Compound & Functional & Decimal logarithm of the dark-current density J$_d$ [A/cm²] \\
\hline
Te in 3 µm thick Si doped to 1.2 × 10¹⁵ cm⁻³ & VASP (PBE, one k-point) & -16.7 \\